DFT results

r2SCAN+D3(BJ) predicts that In2Se5 (Cc) (-1% uniaxial strain along [100]) has a hole mass (harmonic mean over directions) of 1.171 m_e, an energy relative to the unstrained cell of 0.463 meV/atom and a uniaxial stress, positive in tension of -0.507 GPa.
LDA predicts that MnCoSe2 (P-4m2) (remark: doubtful) has a net magnetic moment of 0.3 μB/atom.
PBEsol predicts that antifluorite Mg2Ge (Fm-3m) (+2% uniaxial strain along [001]) has a median energy of the optical transitions of 2.677 eV, an energy relative to the unstrained cell of 2.701 meV/atom and a uniaxial stress, positive in tension of 2.054 GPa.
PBEsol gives InGa₃Al₂N₆ (No. 21) (biaxially strained by -3% in the (001) plane, cell otherwise fixed) an energy relative to the unstrained cell of 28.18 meV/atom and a mean in-plane stress, positive in tension of -13.74 GPa.
r²SCAN gives Bi₂WO₆ (No. 12) (ε_[010] = -1.5%, uniaxial) a hole mass (harmonic mean over directions) of 2.042 m_e, an energy relative to the unstrained cell of 3.073 meV/atom and a uniaxial stress, positive in tension of -4.613 GPa.
r²SCAN gives W₂O₅ (No. 15) (biaxially strained by -3% in the (001) plane, cell otherwise fixed) a density of states within about 0.4 eV of the Fermi level of 0.373 states/eV per atom, an energy relative to the unstrained cell of 32.04 meV/atom and a mean in-plane stress, positive in tension of -15.23 GPa.
r²SCAN predicts that V₃HfCN₃ (No. 123) (lattice parameters set to Ti₃HfCN₃ values) has a net magnetic moment of 0.6 μB/atom.
HSE06 gives MnP-type PdGe (No. 62) a formation energy of -0.6 eV/atom.
r²SCAN gives Ag₅Cu (No. 123) a bulk modulus of 110 GPa.
mBEEF gives Au2FeGeSe4 (Pmn21) (remark: not the ground state) a net magnetic moment of 0.5 μB/atom.
PBEsol gives NiAgRu6 (P2/m) (remark: without LO-TO splitting) a highest zone-center phonon frequency of 249 cm-1.
r²SCAN predicts that A15 V₃Ir ((110)-plane biaxial strain: +2.4%) has an energy relative to the unstrained cell of 20.92 meV/atom and a mean in-plane stress, positive in tension of 10.15 GPa.
WC gives CdCr₂VO₆ (No. 146) a net magnetic moment of 0.7 μB/atom.
rVV10 gives Mo₄ReS₉Te (No. 8) ((001)-plane biaxial strain: -0.8%) a longest distance from Re to its first shell of neighbours of 2.429 Å and a strain normal to the (001) plane of 0.715 %.
PET-OMat-S (machine-learned potential) gives Sr₂MgO₂I₂ (No. 12) (biaxially strained by +2% in the (001) plane, cell otherwise fixed) an energy relative to the unstrained cell of 6.165 meV/atom and a mean in-plane stress, positive in tension of 1.872 GPa.
SevenNet-l3i5 (machine-learned potential) predicts that LaYAg₃Zn (No. 8) ((100)-plane biaxial strain: -2%) has an energy relative to the unstrained cell of 3.467 meV/atom and a mean in-plane stress, positive in tension of -1.244 GPa.